| compound | space group | functional | heat of formation [eV/atom] |
|---|---|---|---|
| trigonal ScCaIO6 | P-31c | r2SCAN | -2.08 |
| monoclinic AgO2F2 | C2/m | r²SCAN+rVV10 | -0.78 |
| orthorhombic Bi2AuBa | Cmcm | r²SCAN+rVV10 | -0.63 |
| V5RhGa2 | P-4m2 | r2SCAN | -0.40 |
| orthorhombic Pt4CoFe3 | Pmma | r2SCAN | -0.29 |
| Sr8Ir2In | C2/m | r2SCAN | -0.20 |
| hexagonal Al3Ca3Ba2Ge4 | P-62m | r2SCAN | -0.60 |
| hexagonal CdOHBr | P63mc | r²SCAN+rVV10 | -1.16 |
| monoclinic PbB2Br8 | C2/c | r²SCAN+rVV10 | -0.67 |
| orthorhombic Ga5Co6Ti | Cmmm | r2SCAN | -0.29 |
| triclinic C20H12AgN3O3 | P-1 | r²SCAN+rVV10 | 0.04 |
| hexagonal Bi2FeZr6 | P-62m | r2SCAN | -0.34 |
| tetragonal PtZrHf | P4/mmm | r2SCAN | -0.79 |
| C18H18O2 | P-1 | r²SCAN+rVV10 | -0.14 |
| Rb3Na2OsO6 | C2/m | r2SCAN | -1.50 |
| cubic Co21B6Sb2 | Fm-3m | r2SCAN | -0.08 |
| orthorhombic IrNiTa | Cmcm | r2SCAN | -0.51 |
| monoclinic Li3NaCs2Sb2 | Pm | r²SCAN+rVV10 | -0.65 |
| triclinic NiCoZr2 | P-1 | r2SCAN | -0.28 |
| Cr4InGaN2 | P-6m2 | r2SCAN | -0.38 |
| orthorhombic GaIrTi2 | Cmmm | r2SCAN | -0.72 |
| orthorhombic SnIn2Sr3 | Cmmm | r2SCAN | -0.59 |
| tetragonal AgSrSF | P4/nmm | r2SCAN | -2.27 |
| orthorhombic Sn5AgMg6 | Cmmm | r2SCAN | -0.06 |